Task: estimate the HISS result for substitutional N on an O site near the amorphous SiO2/amorphous InGaZnO4 interface (d = 6.5 Å from interface 1 into a-InGaZnO4, first shell 1 Ga / 1 In / 1 Zn) (remark: one site in one model; shallow levels aren't counted; includes a wider rearrangement of the stack; a lower state of another sort isn't counted; a more oxidized form may be more stable).
Answer: stable charge state at the a-InGaZnO4 VBM 5 e and thermodynamically stable charge state for EF at the a-InGaZnO4 CBM -1 e